BLYP gives the (10-10) facet of Sn3IrLa3Ge2 (#189) (13.2 Å thick) (remark: doubtful: the cells may differ in a second way, such as a distortion that only some of them made, so their differences needn't come from the stated change) a work function of 2.0 eV.
WC predicts that Ge substituting for Ga (next to 1 Ga, 1 S and 2 Te) in a sheet of Ga2TeS (1 in 16) (remark: doubtful) has a work function of 4.0 eV.
DFT-r2SCAN gives the (11-20) facet of AlZr4C2Sb (#187) (5.0 Å thick) a work function of 3.7 eV.
DFT-HSE06 gives the (0 0 1) facet of Mo2Ta5 (#12) (14.3 Å thick) a work function of 3.7 eV.
DFT-r2SCAN gives the (110) surface of Ti5Te4 (I4/m) (14.3 Å film) a work function of 3.8 eV.
DFT-HSE06 gives the (1 0 1) facet of Cu4MgCa2 (#140) (9.0 Å thick) a work function of 3.3 eV.
r2SCAN+SOC gives the (11-20) facet of Zn2AgAu2Ca (#164) (8.9 Å thick) a work function of 4.0 eV.
EV93 predicts that the (0 1 0) facet of RuTiZr2N4 (#11) (8.0 Å thick) has a work function of 2.8 eV.
DFT-PBEsol predicts that the (1 1 0) facet of CuAg4 (#123) (8.0 Å thick) has a work function of 4.4 eV.
DFT-PBEsol predicts that the (11-20) facet of Co4Rh3 (#160) (3.9 Å thick) has a work function of 4.5 eV.
DFT-r2SCAN gives the (1 1 0) facet of Sn6Au3NiPd2 (#12) (8.1 Å thick) a work function of 4.5 eV.
MS-PBEl predicts that a free-standing 2D crystal of TaHf2S5Te (#8) (1-layer slab) (remark: doubtful) has a work function of 4.8 eV.
EV93 predicts that the (1 0 0) facet of Ag2Au2La (#139) (6.0 Å thick) has a work function of 3.1 eV.
DFT-PBEsol predicts that the (11-20) facet of InZnF6 (#148) (13.2 Å thick) has a work function of 9.9 eV.
r2SCAN+rVV10 gives the (1 0 0) facet of RhFeBaAs2 (#119) (7.9 Å thick) a work function of 3.7 eV.
DFT-r2SCAN predicts that the (11-20) surface of TaNbW4 (P-3m1) (9.0 Å film) has a work function of 4.7 eV.